Computed values

GaN (P63mc) with Pb on 2.78% of the Ga sites (1.2×10²¹ cm⁻³), periodic array of neutral dopants, at the undoped r2SCAN lattice, no spin-orbit coupling | LAK on r2SCAN geometries (remark: not checked against measurements) | magnetic moment per dopant 1 μB | magnetic moment on Pb 0.22 μB | magnetic moment on Pb's neighbors 0.62 μB
GaN (P63mc) with Ca on 1.39% of the Ga sites (6.1×10²⁰ cm⁻³), periodic array of neutral dopants, at the undoped r2SCAN lattice, no spin-orbit coupling | LAK on r2SCAN geometries (remark: not checked against measurements; its carriers are neither clearly free nor bound) | magnetic moment per dopant 0.77 μB | magnetic moment on Ca 0.02 μB | magnetic moment on Ca's neighbors 0.28 μB
2H-WS2 (P63/mmc) containing 2.3×10²¹ cm⁻³ substitutional Sb_S defects (6.25% of S sites), bulk layered structure, periodically repeated neutral impurities, r2SCAN+rVV10 lattice of the pure host, spin-orbit coupling not included | TASK on r2SCAN+rVV10 geometries (remark: not checked against measurements; its carriers are neither clearly free nor bound) | magnetic moment per dopant 0.63 μB | magnetic moment on Sb 0.14 μB | magnetic moment on Sb's neighbors 0.18 μB
γ-InSe (R3m) with Ge on 6.25% of the In sites (1.1×10²¹ cm⁻³), bulk layered crystal, periodic array of neutral dopants, site beside 3 Se and 1 In (in its layer's upper half, along z), at the undoped r2SCAN+rVV10 lattice, site symmetry 3m, no spin-orbit coupling | TASK on r2SCAN+rVV10 geometries (remark: not checked against measurements; another form is close in energy, and other methods may prefer it; its carriers are neither clearly free nor bound) | magnetic moment per dopant 0.58 μB | magnetic moment on Ge 0.11 μB | magnetic moment on Ge's neighbors 0.20 μB
γ-InSe (R3m) with Ge on 2% of the In sites (3.4×10²⁰ cm⁻³), bulk layered crystal, periodic array of neutral dopants, site beside 3 Se and 1 In (in its layer's upper half, along z), at the undoped r2SCAN+rVV10 lattice, site symmetry 3m, no spin-orbit coupling | TASK on r2SCAN+rVV10 geometries (remark: not checked against measurements; another form is close in energy, and other methods may prefer it) | magnetic moment per dopant 1 μB | magnetic moment on Ge 0.17 μB | magnetic moment on Ge's neighbors 0.32 μB
AlP (space group F-43m) doped with O to 1.5×10²¹ cm⁻³ (6.25% substitution of P), neutral dopants in a periodic supercell, lattice constants fixed at the undoped r2SCAN values, 3m site symmetry, without SOC | r2SCAN (remark: not checked against measurements) | magnetic moment per dopant 1 μB | magnetic moment on O 0.06 μB | magnetic moment on O's neighbors 0.17 μB
4H polytype of SiC (P6₃mc) with zinc substituted for 2.78% of its carbon atoms (1.3×10²¹ dopants per cm³), periodically repeated neutral dopants, h site coordinated by 4 Si, r2SCAN lattice constants of the pristine host, site symmetry 3m, no SOC | LAK on r2SCAN geometries (remark: not checked against measurements; another form is close in energy, and other methods may prefer it) | magnetic moment per dopant 1.96 μB | magnetic moment on Zn 0.41 μB | magnetic moment on Zn's neighbors 0.44 μB
diamond-structure Si (Fd-3m) in which Cd replaces 1.56% of the atoms (N_Cd = 7.7×10²⁰ cm⁻³), neutral dopants arranged periodically, fixed undoped r2SCAN cell, without spin-orbit interaction | TASK on r2SCAN geometries (remark: not checked against measurements; its carriers are neither clearly free nor bound) | magnetic moment per dopant 1.38 μB | magnetic moment on Cd 0.14 μB | magnetic moment on Cd's neighbors 0.27 μB
Zn-site-doped ZnO (P63mc, [Mn]/([Mn]+[Zn]) = 2.78%, N_Mn = 1.2×10²¹ cm⁻³), neutral dopants arranged periodically, fixed undoped r2SCAN cell, without spin-orbit interaction | TASK on r2SCAN geometries (remark: not checked against measurements) | magnetic moment per dopant 5 μB | magnetic moment on Mn 4.55 μB | magnetic moment on Mn's neighbors 0.10 μB
InGaZnO4 (R3m) with Pb on 25% of the In sites (3.1×10²¹ cm⁻³), crystal with Ga and Zn in separate layers, periodic array of neutral dopants, at the undoped r2SCAN lattice, no spin-orbit coupling | HSE06 on r2SCAN geometries (remark: not checked against measurements; unreliable, as the coarse k-mesh may polarize the carriers falsely; its carriers are neither clearly free nor bound) | magnetic moment per dopant 0.92 μB | magnetic moment on Pb 0.33 μB | magnetic moment on Pb's neighbors 0.59 μB
diamond (space group Fd-3m) doped with 1.56 at.% substitutional indium on carbon sites (2.8×10²¹ atoms/cm³), neutral dopants arranged periodically, fixed undoped r2SCAN cell, without spin-orbit interaction | TASK on r2SCAN geometries (remark: not checked against measurements; its carriers are neither clearly free nor bound) | magnetic moment per dopant 0.91 μB | magnetic moment on In 0.17 μB | magnetic moment on In's neighbors 0.34 μB
3C-SiC (F-43m) with O on 6.25% of the Si sites (3.0×10²¹ cm⁻³), periodic array of neutral dopants, at the undoped r2SCAN lattice, site symmetry mm2, no spin-orbit coupling | TASK on r2SCAN geometries (remark: not checked against measurements) | magnetic moment per dopant 2 μB | magnetic moment on O 0.14 μB | magnetic moment on O's neighbors 0.86 μB